A neutral Pt vacancy in Ru3PtGa4 [R-3m] (32-atom cell, from the pure elements) was studied in r2SCAN+SOC (remark: doubtful: it includes the strain energy of another functional's geometry), where its defect formation energy equals 2.0 eV.
A neutral molybdenum-on-zirconium antisite defect (MoZr) in zirconium molybdenum silicide Zr2Mo3Si4 [P21/c, no. 14] (36-atom cell, chemical potentials of the pure elements) was studied in r²SCAN, where its defect formation energy equals 2.5 eV.